formula & space group & system & method & remark & result \\
\hline
Ti$_4$C$_3$Bi & R-3m & (11-20)-oriented surface, 7.9 Å slab & DFT (LDA) & - & electron work function 3.96 eV \\
Fe$_3$Si & P6$_3$/mmc & - & PBEsol+DMFT & - & highest long-lived on-site d-electron moment in the paramagnetic (PM) phase 0.971 Bohr magnetons; highest instantaneous on-site magnetic moment of the d electrons 1.952 Bohr magnetons \\
InAu$_2$Hf & Fm-3m & cadmium incorporated on the indium sublattice, on 1 of 8 sublattice sites & optB88-vdW & - & electronic density of states near the Fermi level (within about 0.4 eV) 0.306 states/eV per atom \\
ZnNiY$_2$ & Fm-3m & platinum incorporated on the nickel sublattice, on 1 of 8 sublattice sites & TM & - & electronic density of states near the Fermi level (within about 0.4 eV) 0.713 states/eV per atom \\
WC-type HfS & P-6m2 & (11-20) surface, 6.7 Å film & r2SCAN+SOC & - & electron work function 3.52 eV \\
Al$_2$RhRu & Fm-3m & (110)-oriented surface, 8.4 Å slab & DFT-HSE06 & - & computed band gap 0.00 eV \\
BiSrAsO$_5$ & P-1 & neutral vacancy on the arsenic sublattice, 32-atom supercell & DFT (LDA) & - & computed highest occupied to lowest unoccupied eigenvalue gap 0.830 eV \\
Zn$_3$Hg$_3$CdTe$_7$ & R3m & neutral mercury-on-zinc antisite (site 1 of 3), 42-atom supercell & DFT-HSE06 & - & computed largest eigenvalue gap in the neighborhood of the Fermi level 0.692 eV; computed highest occupied to lowest unoccupied eigenvalue gap 0.692 eV \\
Hf$_5$S$_5$Se$_3$Te$_2$ & Cm & - & rVV10 & - & mean atomic volume 25.4 Å³ per atom \\
SiGe & Pnnm & (001)-oriented surface, 7.9 Å thick hydrogen-passivated film & DFT-PBEsol & - & ionization energy 4.58 eV \\
WAlN2 & P3m1 & (11-20) surface, 4.5 Å film & PET-OMAD-S (machine-learned potential) & - & surface energy per unit area 1.90 J/m² \\
Y2CuGa & - & (110) film, about 7 Å thick, with Al for the outermost Ga & DFT-r2SCAN & - & computed band gap 0.00 eV \\
Ga$_5$InSr$_5$ & P-6m2 & calcium incorporated on the strontium sublattice (5-fold site), on 1 of 15 sublattice sites & OFR2 & - & electronic density of states near the Fermi level (within about 0.4 eV) 0.536 states/eV per atom \\
TaPd2 & Immm & W substituting for Pd, 1 in 18 & optB88-vdW & - & electronic density of states near the Fermi level (within about 0.4 eV) 0.665 states/eV per atom \\
AgC$_4$N$_3$ & Ima2 & platinum incorporated on the silver sublattice, on 1 of 6 sublattice sites & HSE06+D3(BJ) & doubtful: it includes the strain energy of another functional's geometry & energy of substitution 1.39 eV \\
Zr$_4$AsSeS$_4$ & Cm & - & HSE12s & doubtful: it includes the strain energy of another functional's geometry & alloy formation enthalpy from the C2/m parent compounds Zr$_4$AsSe$_5$ and Zr$_4$AsS$_5$ -3.574 meV atom⁻¹ \\